Calculated properties

compound	system	functional	remark	O K-edge XANES peak height (absolute cross section, peak 1 of 4) [Mb]	O K-edge XANES peak height (absolute cross section, 2nd of 4 peaks) [Mb]	O K-edge XANES intensity at the top of peak 3 of 4 (as a cross section) [Mb]	oxygen K-edge X-ray absorption cross section at peak 4 of 4 [Mb]
amorphous InGaZnO₄ cooled from the melt at 270 K/ps	O atom (neighbours Ga at 1.84 Å (which has 4 O), Ga at 1.92 Å (4 O), In at 2.24 Å (5 O), In at 2.46 Å (6 O); 3.13 Å from the defect) at an O vacancy (charge +2; the missing O was bonded to 1 In, 1 Ga and 1 Zn; nearest metals Zn at 1.7 Å, In at 2.1 Å, Ga at 2.9 Å, Zn at 3.2 Å and Zn at 3.5 Å), broadened by 1 eV, energy scale aligned to the experimental peak of ZnO	LAK with a full core hole on r2SCAN geometries	not checked against measurements; a learned potential made the glass; includes a lasting rearrangement of the glass	1.11	0.77	0.52	0.41
a-In–Ga–Zn–O with cation ratio In:Ga:Zn = 1:3:6	O atom (neighbours Zn at 1.88 Å (which has 4 O), Zn at 1.94 Å (3 O), In at 2.11 Å (5 O), Zn at 2.41 Å (5 O); 3.21 Å from the defect) at an O vacancy (charge 0; the missing O was bonded to 1 Ga and 3 Zn; nearest metals Zn at 1.5 Å, Zn at 1.6 Å, Zn at 1.9 Å, Ga at 2.6 Å and Zn at 3.1 Å), broadened by 1 eV, energy scale aligned to the experimental peak of ZnO	r2SCAN with a full core hole	not checked against measurements; a learned potential made the glass; includes a lasting rearrangement of the glass	0.77	0.89	0.59	0.37